Calculated properties

crystal & symmetry & case & theory & remark & result \\
\hline
BaIrRhCu & R3m, rhombohedral & neutral vacancy on the Cu sublattice (VCu), 32-atom simulation cell & DFT (PBEsol) & - & mean outward shift of the defect site's first shell of neighbours -0.024 Å; largest shift of a host atom 0.160 Å \\
TaSn2Pt2Se10 & P-3m1, trigonal & neutral interstitial F (F_i), 45-atom cell, μi = μi(pure element) & PET-MAD-S 1.6 (machine-learned potential) & doubtful: it includes the strain energy of another functional's geometry & formation energy -2.59 eV \\
CoPt6Sn & P4/mmm, tetragonal & neutral vacancy on the Pt sublattice (VPt) (next to 2 Co, 8 Pt and 2 Sn), 32-atom cell, μi = μi(pure element) & r2SCAN+rVV10 & doubtful: it includes the strain energy of another functional's geometry & formation energy 1.21 eV \\
MnTiO3 & Pnma & (100) surface, 10.6 Å film & SOGGA & not the ground state & magnetic moment 1.00 μB per atom \\